Compound, Symmetry, Functional, ΔEf [eV atom⁻¹]
RbLiPb2Cl6, R3, r2SCAN+rVV10, -1.69
MgZn5Ga8, I-4, r2SCAN, 0.03
Sr5Pb3, I4/mcm, r2SCAN, -0.71
Cs8HBr4Cl3, No. 166, r2SCAN+rVV10, -1.90
IrSnGaS2, No. 8, r2SCAN, -0.56
AlNa3Sb2, No. 72, r2SCAN+rVV10, -0.49
Ti2Co2Zn, P4/mbm, r2SCAN, -0.22
Ni2CuGeO6, No. 146, r2SCAN+U, -1.20
Ni5AlP2, Immm, r2SCAN, -0.48
Zr3SiN, Cmcm, r2SCAN, -1.30
Y5Ni6In11, Cmmm, r2SCAN, -0.49
CuIr2Sr2, No. 71, r2SCAN, -0.28
AlPt6Y2, No. 12, r2SCAN, -1.16
La4NS3, No. 139, r2SCAN, -2.14
CsAcAu2Sb2, P-3m1, r2SCAN+rVV10, -0.86
PtCoY2, No. 26, r2SCAN, -0.67
Zr2Ni2GaSb, I-42d, r2SCAN, -0.79
Ga3Fe5Si2, No. 63, r2SCAN, -0.13
YFe2I8, C2/m, r2SCAN+U+rVV10, -0.68
VMnAsO6, No. 163, r2SCAN+U, -1.92
IrNiFe4, No. 11, r2SCAN, -0.05
Ba2Ag4In3Ga, P-4m2, r2SCAN, -0.32
HfSr2Se4, No. 55, r2SCAN+rVV10, -1.99
Ru2Tm5, No. 15, r2SCAN, -0.44